r²SCAN+rVV10 shifted to the HSE06 gap run on C8H8Cl2N4Pd (P-1) finished: refractive index n (λ → ∞) = 1.87, high-frequency dielectric constant = 3.50, refractive index at a wavelength of 589 nm = 1.92, zero-frequency electronic birefringence Δn(0) = 0.275, birefringence (λ = 589 nm) = 0.304, Abbe number = 22
HSE06 run on C14H15NO2S (P-1) finished: theoretical Eg (direct) = 5.14 eV, theoretical fundamental gap including spin–orbit effects = 5.09 eV
r²SCAN run on La2Pt3CuSb4 (P-4m2) finished: Fermi-level DOS including spin-orbit effects = 0.29 per eV per atom
r²SCAN run on La2Ir3CuAs4 (P-4m2) finished: shortest Ir–As distance = 2.46 angstrom, shortest Cu–As distance = 2.54 angstrom, shortest La–As distance = 3.27 angstrom